First-principles data

Compound; Symmetry; System; Functional; Result
B2NSb; -; sheet, +2.25% biaxial strain in its plane; DFT-LDA; ionization energy 4.8 eV
orthorhombic sodium thallium indium iodide Na2TlInI4; Imma, #74; -; DFT-LDA; calculated smallest direct gap 2.587 eV